DFT results

At the PET-OMat-S (machine-learned potential) level, InBP2 (space group P3m1) shows an E_form of 0.15 eV per atom.
According to PBEsol, BaSrPd4Bi4 (space group C2/m) (remark: doubtful: it includes the strain energy of another functional's geometry) has an E_form of -0.60 eV per atom.
At the PBEsol level, CdB2ZrO6 (space group R-3) shows an E_form of -2.67 eV per atom.
At the PET-OMAD-S (machine-learned potential) level, rhombohedral CPbSiSn (space group R3m, #160) (remark: doubtful: it includes the strain energy of another functional's geometry) shows an E_form of 0.46 eV per atom.
At the PBE level, trigonal C₂HfSiTa₂ (space group P3m1, #156) shows an E_form of -0.60 eV per atom.
At the PET-OMAD-S (machine-learned potential) level, cubic AgAuCd₂ (space group Fm3̄m, #225) shows an E_form of -0.14 eV per atom.
According to LDA, Cu2HgBr4 (space group I-42m) has an E_form of -0.58 eV per atom.
At the LDA level, trigonal BrI₃Pb₂ (space group P3m1, #156) (remark: doubtful: it includes the strain energy of another functional's geometry) shows an E_form of -0.99 eV per atom.
At the PBE level, monoclinic Al₃In₂N₆Y (space group Cm, #8) (remark: doubtful: it includes the strain energy of another functional's geometry) shows an E_form of -0.81 eV per atom.
According to PBEsol, PbCd2S2Se (space group P3m1) has an E_form of -0.48 eV per atom.
According to r²SCAN, cubic AgAuIn (space group F4̄3m, #216) (remark: doubtful: it includes the strain energy of another functional's geometry) has an E_form of -0.11 eV per atom.
According to LDA, orthorhombic Al₂As₂ScTa (space group F222, #22) has an E_form of -0.46 eV per atom.